First-principles data

r2SCAN+rVV10 predicts that LaAlO3(10−14) (rhombohedral perovskite structure) covered by Ir(111) (remark: this method failed a lab check: a work of adhesion's change between two substrates) has a W_sep of 1.36 J m⁻², an adhesion work (no more than twice the surface energy of the metal) of 1.36 J m⁻² and an equilibrium contact angle of 122 °. r2SCAN+rVV10 gives a TaN(10-10) [P-6m2]/HfGeO4(112) [I4_1/a] stack (remark: this method failed a lab check: work of separation) a W_sep of 1.87 J m⁻².